rev-vdW-DF2 predicts that Al(EtCp)(CH3) adsorbed on Al-terminated RuAl(100) has a minimum adsorbate–surface Al–Ru distance of 2.51 Å, a shortest bond between an Al atom of the adsorbate and an Al atom of the surface of 2.53 Å, a minimum adsorbate–surface C–Al distance of 2.11 Å, a maximum Al-C bond length within the adsorbate of 2.16 Å and a longest C-C bond length in the adsorbate of 1.60 Å.

vdW-DF2 gives trimethylaluminum (TMA) adsorbed on clean Ru(101̄0) (coverage 1.09 × 10¹⁴ cm⁻², molecular state) (remark: partly dissociated, with a bond stretched by over 18%; at best metastable, as a reacted form is lower in r2SCAN+rVV10) a shortest Al-Ru bond length between adsorbate and surface of 2.58 Å.